DFT results

interstitial Mg in a-SiCN:H with 39 at.% H (Fermi level at mid-gap) was studied in r2SCAN (remark: not checked against measurements; the glass is a bond-switching model; no lower charge was tried), where its energetically favored charge state equals 0.00 e.
the gas-phase dissociative electron attachment e⁻ + RuI → Ru⁻ + I was studied in ωB97M-V//ωB97X-D3(BJ) (remark: not checked against measurements; includes a large, rough spin-orbit shift; an atom's spin-orbit lowering may be too small), where its thermochemical threshold at 0 K equals 1.77 eV.
Within r2SCAN ΔSCF, S on O's site next to Sn on Zn's site in wurtzite ZnO (P63mc) (charge +2, atom: Sn with 4 O at 2.00 to 2.15 Å and 1 S at 2.41 Å, part of the defect) (remark: such values missed their lab check, which had only other elements) is found to have a Sn 3d BE shift referenced to the tin-on-zinc defect with charge +2 of -0.48 eV, an initial-state term of ΔEB(Sn 3d) (reference: Sn on the Zn site, defect charge +2) of -0.41 eV and a final-state relaxation contribution to the Sn 3d BE shift (reference: Sn on the Zn sublattice at charge +2) of -0.07 eV.
Within rev-vdW-DF2, In adatom on free-standing monolayer InSe (remark: depends on the cell's size; not checked against measurements) is found to have a formation energy for q = 0 with μ_In = E(bulk In) of 0.70 eV, a neutral-state formation energy at the In-rich chemical potential limit of 0.70 eV and a neutral-state formation energy at the Se-rich chemical potential limit of 1.58 eV.
MeSH adsorbed on hydroxylated monoclinic HfO2(-111), with 2.3 terminal OH and 2.3 bridging OH per nm² (coverage 0.76 per nm², intact) was studied in RPBE-D3//r2SCAN+rVV10 (remark: not checked against measurements), where its adsorption energy, defined as E(adsorbate/surface) − E(surface) − E(free adsorbate) equals -0.88 eV.
Within HSE06 ΔSCF on r2SCAN geometries, a B dopant on a C site complexed with an O dopant on a C site in 4H-SiC (No. 186) (4H polytype, charge +1, on the C site with 4 Si at 1.89 Å and the C site with 4 Si at 1.88 to 1.90 Å, atom: Si with 2 C at 1.83 to 1.84 Å, 1 B at 1.85 Å and 1 O at 2.33 Å, 1.8 Å from the defect) (remark: such values missed their lab check; the frozen core may make Si's shifts 10 to 20% too large) is found to have a Si 2p binding energy shift with respect to the corresponding site in the pristine bulk of 0.44 eV and a Si 2p BE shift referenced to the mean over Si sites in the pristine host of 0.46 eV.
An Al dopant on a Ge site in rutile GeO2 (charge 0, spin 1/2, about Cs symmetry, nucleus: O with 1 Al at 1.97 Å and 2 Ge at 1.98 to 2.02 Å, with the most spin) was studied in HSE06, where its site-projected net spin of p character (PAW sphere) equals 0.643 electrons.
Within DD-PBE0, an interstitial O2 molecule in amorphous InGaZnO4 (cooled at 3 K/ps) (at a site beside a void where it rests at charge 0 as a triplet O2 molecule, with O bonded to no metal, and O bonded to no metal) (remark: a learned potential made the glass; not checked against measurements, and a related check on crystals missed; one site in one model) is found to have a correlation energy U of 0.28 eV.